Calculated properties

Calculations on Mg2Co3O8 (space group P63mc, no. 186) with r2SCAN+U yield a net magnetization of 0.23 μB per atom. Calculations on NbMoBr6Cl4 (space group P1, no. 1) with r2SCAN+U+rVV10 yield a net magnetization of 0.08 μB per atom.